[unimolecular rate theory on ωB97M-V//PBE0-D3(BJ)] gaseous CH3CCN(CH3)CH3, 10 Pa diluted in 100 Pa N2 (remark: this method missed its lab check on main-group rates; faster routes may be missing): lg(k_upper / s⁻¹) at 100 °C, one-step unimolecular decomposition, sum over channels = -19.2, lg(k_upper / s⁻¹) at 200 °C, one-step unimolecular decomposition, sum over channels = -11.1, lg(k_upper / s⁻¹) at 300 °C, one-step unimolecular decomposition, sum over channels = -5.8, lg(k_upper / s⁻¹) at 400 °C, one-step unimolecular decomposition, sum over channels = -2.1, T at which k_uni,max = 0.01 s⁻¹ (upper bound, all one-step unimolecular decomposition channels) = 405 °C
[unimolecular rate theory on ωB97M(2)//PBE0-D3(BJ)] gaseous AlBr2I, 10 Pa diluted in 100 Pa N2 (remark: the same calculation in ωB97M-V missed its lab check on main-group rates): lg(k_upper / s⁻¹) at 100 °C, one-step unimolecular decomposition, sum over channels = -32.0, lg(k_upper / s⁻¹) at 200 °C, one-step unimolecular decomposition, sum over channels = -22.6, lg(k_upper / s⁻¹) at 300 °C, one-step unimolecular decomposition, sum over channels = -16.6, lg(k_upper / s⁻¹) at 400 °C, one-step unimolecular decomposition, sum over channels = -12.4
[unimolecular rate theory on r2SCAN-D4//PBE0-D3(BJ)] gaseous MoH2Cp2, 10 Pa diluted in 100 Pa N2 (remark: the same calculation in ωB97M-V missed its lab check on main-group rates; the fastest channel needs a change of spin, so may be far slower): lg(k_upper / s⁻¹) at 100 °C, one-step unimolecular decomposition, sum over channels = -7.1, lg(k_upper / s⁻¹) at 200 °C, one-step unimolecular decomposition, sum over channels = -2.4, lg(k_upper / s⁻¹) at 300 °C, one-step unimolecular decomposition, sum over channels = 0.7, lg(k_upper / s⁻¹) at 400 °C, one-step unimolecular decomposition, sum over channels = 3.0, T at which k_uni,max = 0.01 s⁻¹ (upper bound, all one-step unimolecular decomposition channels) = 210 °C
[unimolecular rate theory on PBE0-D3(BJ)] gaseous CH3C(CH2)NC(CH3)NCCH2, 10 Pa diluted in 100 Pa N2 (remark: the same calculation in ωB97M-V missed its lab check on main-group rates; faster routes may be missing): lg(k_upper / s⁻¹) at 100 °C, one-step unimolecular decomposition, sum over channels = -14.1, lg(k_upper / s⁻¹) at 200 °C, one-step unimolecular decomposition, sum over channels = -6.9, lg(k_upper / s⁻¹) at 300 °C, one-step unimolecular decomposition, sum over channels = -2.3, lg(k_upper / s⁻¹) at 400 °C, one-step unimolecular decomposition, sum over channels = 1.0, T at which k_uni,max = 0.01 s⁻¹ (upper bound, all one-step unimolecular decomposition channels) = 305 °C
[unimolecular rate theory on ωB97M-V//PBE0-D3(BJ)] gaseous SiBrCl3, 10 Pa in 100 Pa of N2 (remark: this method missed its lab check on main-group rates): lg(k_upper / s⁻¹) at 100 °C, one-step unimolecular decomposition, sum over channels = -36.1, lg(k_upper / s⁻¹) at 200 °C, one-step unimolecular decomposition, sum over channels = -25.2, lg(k_upper / s⁻¹) at 300 °C, one-step unimolecular decomposition, sum over channels = -18.3, lg(k_upper / s⁻¹) at 400 °C, one-step unimolecular decomposition, sum over channels = -13.5
[unimolecular rate theory on ωB97M-V//PBE0-D3(BJ)] gaseous cyclo[C(CH(CH3)2)CH2CH2CH(CH3)CH2CH], 10 Pa in 100 Pa of N2 (remark: this method missed its lab check on main-group rates; faster routes may be missing): lg(k_upper / s⁻¹) at 100 °C, one-step unimolecular decomposition, sum over channels = -24.1, lg(k_upper / s⁻¹) at 200 °C, one-step unimolecular decomposition, sum over channels = -15.1, lg(k_upper / s⁻¹) at 300 °C, one-step unimolecular decomposition, sum over channels = -9.0, lg(k_upper / s⁻¹) at 400 °C, one-step unimolecular decomposition, sum over channels = -4.8, T at which k_uni,max = 0.01 s⁻¹ (upper bound, all one-step unimolecular decomposition channels) = 490 °C
[unimolecular rate theory on PBE0-D3(BJ)] gaseous TaCl5, 10 Pa in 100 Pa of N2 (remark: the same calculation in ωB97M-V missed its lab check on main-group rates): lg(k_upper / s⁻¹) at 100 °C, one-step unimolecular decomposition, sum over channels = -31.6, lg(k_upper / s⁻¹) at 200 °C, one-step unimolecular decomposition, sum over channels = -21.3, lg(k_upper / s⁻¹) at 300 °C, one-step unimolecular decomposition, sum over channels = -14.6, lg(k_upper / s⁻¹) at 400 °C, one-step unimolecular decomposition, sum over channels = -9.9, T at which k_uni,max = 0.01 s⁻¹ (upper bound, all one-step unimolecular decomposition channels) = 720 °C
[unimolecular rate theory on r2SCAN-D4//PBE0-D3(BJ)] gaseous Al(CH3)3, 10 Pa diluted in 100 Pa N2 (remark: the same calculation in ωB97M-V missed its lab check on main-group rates): lg(k_upper / s⁻¹) at 100 °C, one-step unimolecular decomposition, sum over channels = -27.1, lg(k_upper / s⁻¹) at 200 °C, one-step unimolecular decomposition, sum over channels = -17.6, lg(k_upper / s⁻¹) at 300 °C, one-step unimolecular decomposition, sum over channels = -11.4, lg(k_upper / s⁻¹) at 400 °C, one-step unimolecular decomposition, sum over channels = -7.1, T at which k_uni,max = 0.01 s⁻¹ (upper bound, all one-step unimolecular decomposition channels) = 575 °C